Q: What does r²SCAN give for BeGaAlGeN4 (I-4)?
A: The direction-averaged CLTE at 300 K (full QHA with r2SCAN) is 3.8 10⁻⁶/K and the degree of cancellation of the positive thermal expansivity contribution by negative-γ phonon modes at T = 300 K (r2SCAN meta-GGA) is 1 %.

Task: estimate the r²SCAN result for the Fe2Co5Si (201) surface (Pbam).
Answer: r2SCAN-calculated adsorption energy E_ads for H2O -0.58 eV, r2SCAN-calculated adsorption energy E_ads for NH3 -0.92 eV and ΔEad(H2O) − ΔEad(NH3) from DFT with r²SCAN 0.34 eV

Q: What does r²SCAN give for MnZr4N5 (I4/m)?
A: The G is 153 GPa and the Young modulus is 379 GPa.

Task: estimate the r²SCAN result for columbite-type MgV2O6 (Pbcn).
Answer: crystallographic density Dx 4.07 g/cc, formation energy ΔEcp relative to the most competing phases 21 meV/atom and E_coh per atom 5.78 eV/atom

Q: What does HSE give for Lu2TeSIBr (P21/m)?
A: The computed smallest direct band-gap energy Eg,dir is 2.48 eV, the crystallographic density Dx is 5.12 g/cc and the formation energy ΔEcp relative to the most competing phases is 7 meV/atom.

Task: estimate the r²SCAN result for Sc2AuN (R-3m) (remark: the magnetic order is undecided).
Answer: largest site-resolved magnetic moment 0.04 Bohr magnetons, magnetization 0.06 T, abs((N_↑ − N_↓)/(N_↑ + N_↓)) at EF 48 % and E(lowest non-FM order) − E(FM) 2 meV per magnetic atom

Q: What does r²SCAN give for Ba2MgMoO6 (Fm-3m)?
A: The G is 82 GPa and the Young modulus is 204 GPa.

Q: What does r2SCAN+rVV10 give for a neutral Se vacancy in LiBa2BiSe (P63/mmc) (Se-rich)?
A: The energy of formation is 5.1 eV.

Q: What does HSE give for TiNb8Ga8Sb7 (P4mm)?
A: The computed Eg is 0.0 eV.

Q: What does r2SCAN+rVV10, without spin-orbit coupling, averaged at 300 K, over all directions give for Na2Bi2Ti3O10 (Pc)?
A: The average hole effective mass is 6.18 m_0.

Q: What does the study of adsorption in BEEF-vdW (on RPBE's structures) give for the H-phase Ti2CS (0001) surface (slab: large)?
A: The σ_BEEF-vdW(ΔE_ads(H)) is 0.15 eV.

Task: estimate the HSE result for ZnSiP2 (Pca21).
Answer: computed Eg 2.2 eV
Experimentally, ZnSiP2 (I-42d) has a band gap of 2.2 eV (approximate value).